Computed values

| formula | symmetry | system | functional | remark | result |
|---|---|---|---|---|---|
| IGZO | P2/m | Ir_Ga defect, ordered cation arrangement, net magnetization 0 μB (q = +2), 1 μB (q = +1) | DD-r2SCAN | - | transition level ε(+2/+1) measured from the VBM 1.76 eV; transition level ε(+2/+1) measured down from the CBM 2.33 eV |
| a free-standing (110) film of 12 cation layers cut from cubic (fluorite, Fm-3m) CeO2 | - | bare | r2SCAN+rVV10 | the same calculation in HSE06 missed its lab check; the k-mesh can miss a band edge | bulk-referenced ionization potential (average of the two surfaces) 5.50 eV |
| one HF molecule on suspended single-layer h-BN with a tetravacancy (one N plus its three neighbors) whose 6 edge atoms are substituted with O | - | at the maximum of the minimum-energy path through the sheet | r2SCAN+rVV10 | - | maximum guest harmonic frequency in the rigid-sheet approximation 3843 cm-1; frozen-sheet ν̃_harm of the 2nd highest guest mode 676 cm-1; harmonic wavenumber ν̃ of the 3rd highest guest mode (rigid sheet) 353 cm-1; harmonic frequency of the guest's 4th highest mode (frozen sheet) 274 cm-1; harmonic frequency of the guest's 5th highest mode (frozen sheet) 216 cm-1; imaginary frequency along the path in the rigid-sheet approximation 114 cm-1 |
| HfO2, polar orthorhombic phase (Pca21) | - | (111) film, biaxial in-plane strain of -2% | r2SCAN | not checked against measurements | one third of the trace of the static dielectric tensor at fixed strain 20.4; static dielectric constant normal to the film at fixed strain 21.9; ε∞ (mean) 4.72; κ along the long axis a (static, fixed strain) 18.2; ε22^S (static) 22.0; ε33^S (static, polar axis c) 21.1 |
| near-interfacial V_O in an amorphous HfO2/Al2O3 bilayer, both layers amorphous | - | 1.7 Å from interface 2 in a-HfO2, coordinated by 1 Al and 2 Hf, EF at the a-HfO2 VBM, chemical potential referenced to O2 molecules | HSE06 | one site in one model; not checked against measurements | ΔEf, charge state 0 6.56 eV |
| PH3(a) → PH2(a) + H(a) on NiAl(110)-Al/Ni | - | - | rev-vdW-DF2 | not checked against measurements | ΔE of reaction with adsorbates at infinite separation -0.32 eV |
| SiCl on Pt(111) | - | 1.29 nm² surface supercell | optB88-vdW//rev-vdW-DF2 | the surface itself rearranges; at best metastable in rev-vdW-DF2 | ΔEf per adsorbate at θ = 8.6 nm⁻² (ref. SiH4(g), HCl(g), H2(g)) -2.53 eV; ΔEf per adsorbate at θ = 9.3 nm⁻² (ref. SiH4(g), HCl(g), H2(g)) -2.38 eV |
| CoHfP | Pnma | r2SCAN-relaxed structure, b < a < c | r2SCAN | its Fermi surface is small, so slight doping could change this greatly | mean Fermi velocity vF 2.69 ×10⁵ m/s |
| interstitial H in amorphous In-Ga-Zn oxide (In:Ga:Zn = 2:3:1) | - | - | r2SCAN | a learned potential made the glass; not checked against measurements | site-to-site spread (SD) of the lowest single-hop O–O proton transfer barrier, q = +1 0.26 eV |
| reaction Ru(EtCp)* → Ru(cyclo[C(CHCH3)CHCHCHCH])* + H* on Ru(10-11) | - | - | harmonic transition-state theory on RPBE//rev-vdW-DF2 | - | lg(k_fwd/s⁻¹) at 200 °C 5.5; lg(k_fwd/s⁻¹) at 300 °C 6.8; lg(k_fwd/s⁻¹) at 400 °C 7.7; log10 of the reverse rate coefficient in s⁻¹ per surface site at 300 °C, for unit coverages of the reacting species 7.4 |
| initially clean Si(100)-p(2×2) with buckled dimers after adsorption of 10.2 F atoms per nm² | - | reaction 1/2 F2(g) → F(surface), surface unit cell of 1.18 nm² | r2SCAN+rVV10 | this method missed its lab check on metals; a rebuilt layer, which a real surface needn't reach | average reaction energy from zero to this coverage -4.68 eV; ΔEr averaged over the coverage interval starting at 8.5 nm⁻² and ending at this coverage -4.30 eV |
| AlPt2 | Pnma | r2SCAN-relaxed structure, b < a < c | PBEsol | - | mean Fermi velocity vF 5.30 ×10⁵ m/s |
| gaseous RhHCl2 | - | name: dichlorohydridorhodium | ωB97X-D3(BJ) | a ground state's spin is unsure | harmonic normal-mode frequency no. 1 of 6 counted from the lowest 70 cm-1; harmonic normal-mode frequency no. 2 of 6 counted from the lowest 108 cm-1; harmonic normal-mode frequency no. 3 of 6 counted from the lowest 355 cm-1; harmonic normal-mode frequency no. 4 of 6 counted from the lowest 438 cm-1; harmonic normal-mode frequency no. 5 of 6 counted from the lowest 595 cm-1; harmonic normal-mode frequency no. 6 of 6 counted from the lowest 2284 cm-1 |
| one Ti atom on free-standing monolayer 1H-WS2 with a vacancy of one W and three of its S neighbours (cut from the upper face) | - | - | RPBE on r2SCAN+rVV10 geometries | not checked against measurements; leaving the opening costs more | ΔE‡ for upward passage through the sheet, relative to the landing site on the lower face 0.04 eV; energy barrier for passing through the monolayer from its lowest-energy site 0.05 eV |
| gas-phase dissociation FeI2(CO)⁺ (rearranged) → FeI2 + CO⁺ | - | - | ωB97M-V//ωB97X-D3(BJ) | not checked against measurements; spin-contaminated | dissociation energy at 0 K 5.78 eV |
| gas-phase reaction Ge(NEtMe)4 + NH3 → Ge(NH2)(NEtMe)3 + HNEtMe | - | - | transition-state theory on r2SCAN-D4//PBE0-D3(BJ) | not checked against measurements; the barrier from the reactants' complex may be much higher | log10 of the reaction frequency per molecule (s⁻¹) in 100 Pa of co-reactant at 200 °C -10.8; log10 of the reaction frequency per molecule (s⁻¹) in 100 Pa of co-reactant at 300 °C -8.5; log10 of the reaction frequency per molecule (s⁻¹) in 100 Pa of co-reactant at 400 °C -6.8 |
| amorphous SiO2 with 4.1×10¹⁴ OH/cm² | - | reaction O-H* + MoO2Cl2 → O-MoO2Cl* + HCl at a full inhibitor layer of 1,2,4-triazole (bound by triazole + OH* → C2H2N3* + H2O; 3.4 per nm²), less one molecule per cell,, 1.45 nm² surface unit cell, gas-phase pressure of 10 Pa | transition-state theory on rev-vdW-DF2//r2SCAN+rVV10 | not checked against measurements; one patch of a glass that a learned potential made; the slab has a lower form; with estimated vibrations | Arrhenius parameter Ea for the rate constant from the adsorbed state at 400 °C 0.90 eV; log10 of the first-order rate constant for reaction of the adsorbed species, in s⁻¹, at 400 °C 6.5; base-10 logarithm of the reactive sticking coefficient, 400 °C -4.3 |
| reaction [CdF(H2O)5]⁺ + F⁻ ⇌ [CdF2(H2O)4] + H2O in aqueous solution | - | - | LC-ωPBE-D3(BJ)/SMD//B3LYP-D4 with no outer waters | the same calculation in ωB97M-V/SMD missed its lab check; the method's mean absolute error on like measurements is 8.8 log units | lg K for complex formation at 25 °C 8.7 |
| bare Mo(110) | - | O atom (in ClMoO; bonded to Mo, and to 3 Mo of the surface) of reacted MoOCl4 (split into ClMoO (on Mo) and 3 × Cl (on Mo)), coverage 0.89 per nm² | RPBE ΔSCF on r2SCAN+rVV10 geometries | its lab check passed, but had no case like this; other products may be lower | O 1s BE (vs. EF, one-point calibration to experiment) 530.86 eV |
| H2S adsorbed on hydroxylated hexagonal La2O3(0001), with 10.0 OH per nm² | - | coverage 0.83 per nm², intact | HSE06-D3//r2SCAN+rVV10 | not checked against measurements; one of several forms of this termination; the surface is metastable, as it has a lower form; at best metastable, as a reacted form is lower in r2SCAN+rVV10 | adsorbate binding energy Eb (more negative = stronger binding) -0.61 eV |
| amorphous In-Ga-O with In:Ga = 1:2 | - | O atom (bonded to 1 In and 2 Ga; to 3 Ga without the defect; 3.78 Å from the defect) at an O vacancy (charge 0; the missing O was bonded to 4 Ga; nearest metals Ga at 1.8 Å, Ga at 2.1 Å, Ga at 2.3 Å, Ga at 2.3 Å and Ga at 3.2 Å) | LAK on r2SCAN geometries | such values missed their lab check; a learned potential made the glass | ¹⁷O quadrupolar coupling constant C_Q 5.59 MHz |
| wurtzite ZnO | P63mc | interstitial N, charge +1, spin 1, about Cs symmetry, nucleus: O with 4 Zn at 1.93 to 1.98 Å, 2.95 Å from the atom with the most spin, mean of 2 alike | PBEsol on HSE06 geometries | - | a_iso(¹⁷O) -6.54 MHz; axial component of the ¹⁷O hyperfine tensor, (A∥ − A_iso)/2 -2.78 MHz; nuclear quadrupole coupling constant of ¹⁷O -0.80 MHz; spin-up minus spin-down electron count in the atom's Voronoi cell 0.033 electrons |
| a-InGaZnO (In:Ga:Zn = 1:3:2) | - | O atom (bonded to 2 Ga and 1 Zn; 3.36 Å from the defect) at interstitial H (charge +1; as a hydroxyl; nearest metals Zn at 2.2 Å, Zn at 2.4 Å, Ga at 2.4 Å, Zn at 2.5 Å and Zn at 2.5 Å) | r2SCAN | such values missed their lab check; a learned potential made the glass | ¹⁷O quadrupolar coupling constant C_Q 4.47 MHz; η (EFG) 0.67 |
| a shorted capacitor of monoclinic (P21/c) ZrO2 (001) between Mo(110) electrodes | - | 8 cation planes thick, clamped to the polar phase's lattice, twofold axis a along the polar phase's long axis, bcc Mo strained to fit the film, abrupt single-domain model | PBEsol with a finer k-mesh on r2SCAN+rVV10 geometries | not checked against measurements | ΔE vs. the same capacitor with a polar film -21 meV per formula unit |